First-principles data

With DFT-r2SCAN, we obtain for substitutional C on Si sites at the (103)[010] symmetric tilt grain boundary of C11b-WSi2 (energetically preferred site, 1.00 nm² of boundary area per solute atom) a smallest C-Si spacing around the C solute of 1.81 angstrom, a smallest C-W spacing around the C solute of 2.33 angstrom, a net atomic charge of the C solute (Bader) of -2.48 e and a Voronoi cell volume of the C solute of 11.1 Å^3.

With DFT-r2SCAN, we obtain for an interstitial carbon atom at the commensurate interface between tetragonal WSi2(110) and the Ta-terminated (0001) surface of WC-type TaN (minimum-energy site, areal solute density 1/0.71 nm⁻², commensurate 4:9 surface cells, θ = 0.2°, ε(TaN) = 3.1%, 2.3%) (remark: an idealized interface, with no sites tried inside the TaN) a smallest C-Si spacing around the C solute of 1.94 angstrom, a smallest C-Ta spacing around the C solute of 2.04 angstrom, a smallest C-W spacing around the C solute of 2.10 angstrom, a net atomic charge of the C solute (Bader) of -2.02 e and a Voronoi cell volume of the C solute of 10.1 Å^3.

Calculations on C substituting for Si at the coincidence interface of tetragonal MoSi2(110) with β-Si3N4(0001) (minimum-energy site, areal solute density 1/0.53 nm⁻², commensurate 3:1 surface cells, θ = 29.9°, ε(Si3N4) = 3.1%, 2.8%) with DFT-r2SCAN (remark: an idealized interface, with no sites tried inside the Si3N4) yield a smallest C-Si spacing around the C solute of 1.92 angstrom, a smallest C-Mo spacing around the C solute of 2.06 angstrom, a net atomic charge of the C solute (Bader) of -1.63 e and a Voronoi cell volume of the C solute of 12.6 Å^3.

With DFT-r2SCAN, we obtain for C substituting for Si at the coincidence interface of C54 TiSi2(001) with Si-terminated 3C-SiC(111) (most stable site, one solute atom per 0.59 nm², matched at 3:7 surface cells, rotated by 10.7°, SiC strained by 1.6% and 1%, with a the shortest axis and c the longest) (remark: an idealized interface, with no sites tried inside the SiC) a smallest C-Si spacing around the C solute of 1.88 angstrom, a smallest C-Ti spacing around the C solute of 2.09 angstrom, a net atomic charge of the C solute (Bader) of -2.42 e, a Hirshfeld-projected local moment on the C impurity atom of 0.00 μ_B and a Voronoi cell volume of the C solute of 11.2 Å^3.

With DFT-r2SCAN, we obtain for C interstitial solute at the (111) TB in MnP-type NiSi (energetically preferred site, 1.14 nm² of boundary area per solute atom) a smallest C-Si spacing around the C solute of 1.90 angstrom, a smallest C-Ni spacing around the C solute of 1.98 angstrom, a net atomic charge of the C solute (Bader) of -1.94 e and a Voronoi cell volume of the C solute of 8.5 Å^3.

With DFT-r2SCAN, we obtain for C substituting for Si at the Σ11 (113)[1-10] symmetric tilt grain boundary in fluorite CoSi2 (most stable site, one solute atom per 0.94 nm²) a smallest C-Si spacing around the C solute of 1.88 angstrom, a smallest C-Co spacing around the C solute of 2.13 angstrom, a net atomic charge of the C solute (Bader) of -2.03 e and a Voronoi cell volume of the C solute of 10.4 Å^3.